DFT results

With r²SCAN ΔSCF on r²SCAN+rVV10 geometries, we obtain for a surface Hf atom (bonded to 5 O and F, and to O of the adsorbate; 3.3 Å below the adsorbate-free surface's top heavy atom) beside reacted HCOOH (split into CHO2 (on Hf) and H (on O)) on amorphous HfO2 with 6.7 F atoms/nm² (coverage = 0.84/nm2) (remark: its lab check passed, but had no case like this; one small patch, and a learned potential made the glass; the surface is metastable, as it has a lower form; other products may be lower; less sure for a transition metal in a compound) a binding energy offset of the hafnium 4f7/2 photoemission peak from the substrate's own peak of 0.65 eV, a ΔBE_initial(Hf 4f7/2) vs. substrate peak of 0.52 eV and a Hf 4f7/2 core-level shift from the substrate line (final-state part only) of 0.13 eV.